Calculated properties

## gas-phase reaction W(OiPr)6 + H2O → W(OH)(OiPr)5 + iPrOH
transition-state theory on PBE0-D3(BJ) results
remark: not checked against measurements; the barrier from the reactants' complex may be much higher
log10 of the rate per molecule in s⁻¹ under 100 Pa of the co-reactant (200 °C): -8.4
log10 of the rate per molecule in s⁻¹ under 100 Pa of the co-reactant (300 °C): -6.6
log10 of the rate per molecule in s⁻¹ under 100 Pa of the co-reactant (400 °C): -5.3

## amorphous In-Ga-Zn oxide (In:Ga:Zn = 2:3:1), Ga atom (neighbours O at 1.84, 2.00, 2.03 and 2.10 Å; H at 1.61 Å; nearest metal In at 3.08 Å; 1.61 Å from the defect) at an O vacancy holding one H (charge +1; as H on metal; the missing O was bonded to 1 In and 2 Ga; nearest metals Ga at 1.8 Å, In at 2.2 Å, Ga at 2.9 Å, Ga at 3.4 Å and Ga at 3.6 Å)
LAK on r2SCAN geometries results
remark: such values missed their lab check; a learned potential made the glass; includes a lasting rearrangement of the glass
quadrupole coupling C_Q of ⁷¹Ga: -27.9 MHz
field-gradient asymmetry η: 0.39